Computed values

Formula & Symmetry & Case & Functional & Remark & Result \\
\hline
Mo5C2 & C2/c & - & the RPA on the rivals' mixture (on r2SCAN's orbitals) & - & RPA energy with respect to decomposition products 44 meV/atom \\
Fe53P & R32 & - & DFT (r2SCAN) & - & volume 12 Å^3/atom \\
Tb3ThN4 & Cmmm & (201) surface & the study of adsorption in HSE06 (starting from r2SCAN's structures) & - & hydrogen adsorption energy calculated with the HSE06 hybrid functional -0.27 eV \\
BiSb3Te6 & R-3m & interstitial Cl & r2SCAN+rVV10, against HSE06's band edges & - & donor transition level below the conduction band minimum 0.42 eV; acceptor ionization energy ΔEA from the valence band edge 0.11 eV; depth of the defect's deepest level from the nearer band edge 0.11 eV \\
ScHf2N2 & Immm & dilute solid solution of praseodymium & DFT (r2SCAN) & - & solution energy of Pr 1.02 eV; solution energy of Pr referenced to its chemical potential at saturation 1.02 eV; ΔV_rel(Pr) 10.5 Å³ \\
RbKTe2 & P-62m & - & hybrid DFT (HSE06) & - & calculated Eg^dir 1.71 eV; bandgap calculated with spin–orbit coupling (SOC) 0.92 eV \\
CaFe2O4 & Pnma & (410) surface & r2SCAN+U+rVV10 & - & IP 4.6 eV \\
Zr2TlC MAX phase & - & - & DFT (r2SCAN) & - & net magnetic moment μ 0.0 μ_B/atom \\
Sc5Se5S2 & C2/m & - & r2SCAN+rVV10 & - & degree of elongation of the equilibrium particle shape 1.05; equilibrium morphology flatness 1.13; fraction of the Wulff shape covered by the predominant {hkl} family 42 %; weighted surface energy of the Wulff shape 0.709 J/m²; energy of formation of a 5 nm nanocrystal -1.869 eV/atom; Wadell sphericity of the Wulff polyhedron 0.89 \\
BeGeAsP & Cc & (100) slab & r2SCAN+rVV10 & may be polar & surface formation energy 1.4 J/m² \\
ScSeF & Cmcm & - & hybrid DFT (HSE06) & - & calculated Eg^dir 2.72 eV; bandgap calculated with spin–orbit coupling (SOC) 2.34 eV \\
Ag2SnTe2S & Cmc21 & - & hybrid DFT (HSE06) & - & calculated Eg^dir 0.66 eV \\
CrAl4 & Cm & - & DFT (r2SCAN) & - & volume 15 Å^3/atom \\
Hf5Ge4 & Pnma & point defect Cl_{i} & DFT (r2SCAN) & - & Cl–host binding energy for a single guest atom -1.81 eV; volume change on inserting one Cl atom 19.4 Å³; change in total cell magnetisation on addition of one chlorine atom 0.00 μB \\
russellite Bi2WO6 & - & (110) slab & DFT (r2SCAN) & perhaps lowered by a distortion & surface formation energy 0.7 J/m² \\
Zn4Se3S & Pmm2 & - & r2SCAN+rVV10 & - & net magnetic moment μ 0.0 μ_B/atom \\